{"formula": "amorphous InGaZnO4 of low density (5.53 g/cm³)", "case": "O atom (bonded to 1 In, 1 Ga and 1 Zn; to 2 In, 1 Ga and 1 Zn without the defect; 3.93 Å from the defect) at interstitial H (charge +1; as a hydroxyl; nearest metals Zn at 2.4 Å, Zn at 2.5 Å, Zn at 2.7 Å, In at 3.1 Å and Ga at 3.4 Å)", "xc": "LAK on r2SCAN geometries", "remark": "such values missed their lab check; a learned potential made the glass; includes a lasting rearrangement of the glass", "nuclear quadrupole coupling constant C_Q of ¹⁷O [MHz]": -3.93}